According to GW (G0W0@HSE06), MgSe2Te2Zn3 (P3m1, no. 156) (on the lattice of CdZn3Se2Te2) has a calculated energy band gap of 1.90 eV.